Compound & Symmetry & Theory & Average volume per atom [Å³/atom] \\
\hline
MgHg$_2$PAs & P3m1, no. 156 & GGA-PBEsol & 21.4 \\
HfAu$_2$ & I4/mmm, no. 139 & GGA-PBE & 18.7 \\